Calculated properties

tetragonal Ga2MgS4 (space group P-42m, #111)
functional: r²SCAN
formation energy from the elements: -1.08 eV/atom

Y2Ni2Si (space group Immm)
functional: r²SCAN
formation energy from the elements: -0.66 eV/atom

tetragonal Ba2MgOSr (space group P4/mmm, #123)
functional: LDA
V/N: 30.5 Å³/atom

hexagonal ordered Mg0.25Cd0.75B2 (space group P6/mmm, #191)
functional: r2SCAN+D4
remark: doubtful: it includes the strain energy of another functional's geometry
ΔE_mix vs. P6/mmm MgB2 and P6/mmm CdB2: 14.79 meV atom⁻¹

MgPb3SnSe5 (space group R3m), on the lattice of MgPb3SnS5
functional: r²SCAN
softest optical mode frequency at q = 0 (negative if unstable): 41.86 cm⁻¹

Hf2NbAlC4 (space group Pmmm)
functional: r2SCAN+SOC
DOS near E_F (about ±0.2 eV): 0.121 states/eV per atom

trigonal C4Hf2SiTi (space group P3m1, #156)
functional: MACE-MPA-0+D3(BJ) (machine-learned potential)
remark: doubtful: it relaxed to a cell whose proportions differ from the given one's by over 8%
second-order elastic constant C44: 45.73 GPa
Poisson's ratio ν_H in the Hill approximation: 0.433
longitudinal wave speed c_L in a polycrystal: 4.925 km s⁻¹
polycrystalline transverse sound velocity: 1.692 km s⁻¹
Debye temperature from elastic constants: 241.7 K

Nb6C3N (space group R3)
functional: MACE-MPA-0 (machine-learned potential)
formation energy from the elements: -0.67 eV/atom

Cu2HgSiS4 (space group Pc)
functional: GGA-PBEsol
calculated bandgap: 0.69 eV

monoclinic Hg2PbS3 (space group Cc, #9)
functional: GGA-PBEsol
remark: doubtful: the cell's symmetry or starting geometry may have kept it from a lower structure
softest optical mode frequency at q = 0 (negative if unstable): 16.30 cm⁻¹

tetragonal Hf5Pd3 (space group P4/mmm, #123)
functional: HSE
softest optical mode frequency at q = 0 (negative if unstable): 39.73 cm⁻¹

tetragonal AlCuInLiTe4 (space group I-4, #82)
functional: optB88-vdW
electron effective mass m*: 0.15 m0